| Compound | Case | Functional | Remark | Result |
|---|---|---|---|---|
| dissociation of adsorbed SiH3CH3 into adsorbed CH3 and SiH3 on the Si-terminated (111) surface of C54 TiSi2 carrying 5.9 I atoms per nm² | slab area 1.36 × 10⁻¹⁴ cm² per cell | RPBE//rev-vdW-DF2 | not checked against measurements; the surface itself rearranges; the layer has a lower arrangement that the search missed | energy change of the surface reaction, each species adsorbed on its own 0.74 eV |
| the reaction CF3CO* → CF2CO* + F* on Rh(100) | - | RPBE//rev-vdW-DF2 | - | activation energy from the adsorbed reactant 1.28 eV |